First-principles data

Task: estimate the transition-state theory on r²SCAN+rVV10 (no better than guessing on published processes) result for the initial uptake of tetrakis(dimethylamido)hafnium after the inhibitor butanal (100 Pa; a full layer wherever it stays) on bare W(110) vs. monoclinic ZrO2(-111) hydroxylated to 4.5 nm⁻² bridging OH (partial pressure of the precursor: 10 Pa) (remark: this method missed its lab check on sticking probabilities; first steps on ideal surfaces, not a film's selectivity; this approach missed its lab check on selectivity; uptake on W(110) may be too high; uptake on ZrO2 is rough).
Answer: log10 of the uptake rate on W(110) over that on ZrO2 (150 °C) -6.1, log10 of the uptake rate on W(110) over that on ZrO2 (250 °C) -16.5 and log10 of the uptake rate on W(110) over that on ZrO2 (350 °C) -15.5